Simulation summary

With LDA, we obtain for 10H-ZnS (ε_biax = +0.8% in the (0001) plane) a mean electron effective mass of 0.16 electron masses. Measurements on unstrained ZnS (phase not stated) find an electron mass of 0.27 m_e.